tetragonal europium copper phosphide (Eu2Cu6P5) (#139); DFT (r2SCAN); axial strain εa (%) at a volume strain of 1% 0.33; percent expansion of the c axis for 1% volume expansion 0.33
tetragonal ZnNi(CN)4 (#132); DFT (r2SCAN); axial strain εa (%) at a volume strain of 1% 0.79; percent expansion of the c axis for 1% volume expansion -0.58
orthorhombic Mg-In compound Mg5In2 (#72); DFT (r2SCAN); axial strain εa (%) at a volume strain of 1% 0.31; Δb/b (%) per 1% ΔV/V 0.36; percent expansion of the c axis for 1% volume expansion 0.33
tetragonal Cu3PSe4 (#121); DFT (r2SCAN); axial strain εa (%) at a volume strain of 1% 0.34; percent expansion of the c axis for 1% volume expansion 0.33
hexagonal Zr-Rh-Sn compound ZrRhSn (#190); DFT (r2SCAN); axial strain εa (%) at a volume strain of 1% 0.27; percent expansion of the c axis for 1% volume expansion 0.47
monoclinic Sc2O2(SeO3) (#14); DFT (r2SCAN); axial strain εa (%) at a volume strain of 1% 0.47; Δb/b (%) per 1% ΔV/V 0.33; percent expansion of the c axis for 1% volume expansion 0.30
tetragonal Cd2SnGeP4 (#82); DFT (r2SCAN); axial strain εa (%) at a volume strain of 1% 0.33; percent expansion of the c axis for 1% volume expansion 0.34
BaSrGe (Pnma); DFT (r2SCAN); axial strain εa (%) at a volume strain of 1% 0.39; Δb/b (%) per 1% ΔV/V 0.33; percent expansion of the c axis for 1% volume expansion 0.28